First-principles data

rSCAN gives calcium copper boride (Ca2CuB) (#160) (remark: doubtful) a Fermi-surface average of vF of 3.510 10⁵ m/s.
DFT (LDA) predicts that the Ga-Sc-Au compound GaSc2Au (#225) (remark: doubtful) has a Fermi-surface average of vF of 2.981 10⁵ m/s.
MS2 gives Sr2AgMg (P4/mmm) (on the lattice of Sr2AgZn) (remark: doubtful) a Fermi-surface average of vF of 4.221 10⁵ m/s.
DFT-r2SCAN gives RbErTe2 (R-3m) (on the lattice of KErTe2) a Fermi-surface average of vF of 0.754 10⁵ m/s, a degree of spin polarisation around EF of -83.70 % and a largest local magnetic moment (spin contribution) of 2.699 Bohr magnetons.